Simulation summary

We ran DFT (r2SCAN) on monoclinic AuAg2IrBa6 (P2_1/c) and found that its mean net atomic charge of Ba from Bader analysis is 1.04 e, its mean net atomic charge of Ir from Bader analysis is -2.01 e, its mean net atomic charge of Ag from Bader analysis is -1.40 e and its mean net atomic charge of Au from Bader analysis is -1.42 e.
We ran DFT (r2SCAN) on monoclinic TaSbO4 (Pc) and found that its mean net atomic charge of Ta from Bader analysis is 2.99 e, its mean net atomic charge of Sb from Bader analysis is 2.06 e and its mean net atomic charge of O from Bader analysis is -1.26 e.
We ran DFT (r2SCAN) on tetragonal Al2Sc2Ge2C (I4/mmm) and found that its mean net atomic charge of Sc from Bader analysis is 1.59 e, its mean net atomic charge of Al from Bader analysis is 2.10 e, its mean net atomic charge of Ge from Bader analysis is -2.14 e and its mean net atomic charge of C from Bader analysis is -3.11 e.
We ran DFT (r2SCAN) on cubic Mo4GaTe4S4 (F-43m) and found that its mean net atomic charge of Ga from Bader analysis is 0.64 e, its mean net atomic charge of Mo from Bader analysis is 1.07 e, its mean net atomic charge of Te from Bader analysis is -0.49 e and its mean net atomic charge of S from Bader analysis is -0.74 e.